First-principles data

With DD-RSH-CAM, we obtain for O-site S (next to 1 Mn and 2 Ti) in monoclinic MnTiO4 in P2_1/c, #14 (1 out of 24) a calculated largest gap near EF of 1.153 eV, a calculated highest occupied to lowest unoccupied eigenvalue gap of 1.153 eV, a M_tot per cell of 0.000 μB and a largest on-site spin moment of 2.987 μB.

Calculations on a (010) film of Sc3In2Se6 (about 12 Å thick (on the ordered crystal's own axes), with Al for the outermost In) with PBEsol yield a work function of 5.1 eV.

With r2SCAN, we obtain for a neutral Pt vacancy in monoclinic PtCa2Ge2 in C2/m, #12 (30-atom host supercell) an average outward breathing displacement of the defect's nearest neighbours of 0.118 Å and a max. displacement of host atoms of 0.162 Å.

With r2SCAN+SOC, we obtain for the (001) tetragonal WNb2 surface in I4/mmm, #139 (film 9.7 angstroms in thickness) a work function of 3.8 eV.